First-principles data

Cu2O(100) with 5.6 bridging OH per nm² (a model of copper's native oxide) versus amorphous SiO2 with 4.1 OH per nm², initial uptake of WCl5 with no inhibitor, precursor at 10 Pa by transition-state theory on HSE06-D3(BJ)//r²SCAN+rVV10 (no better than guessing on published processes) (remark: r2SCAN+rVV10 missed its lab check on sticking probabilities; first steps on ideal surfaces, not a film's selectivity; one patch of a glass that a learned potential made; the slab has a lower form; this approach missed its lab check on selectivity) → log₁₀ of the uptake-rate ratio of oxidized Cu to SiO2 at 250 °C 0.1, log₁₀ of the uptake-rate ratio of oxidized Cu to SiO2 at 400 °C 0.6, log₁₀ of the uptake-rate ratio of oxidized Cu to SiO2 at 550 °C 1.1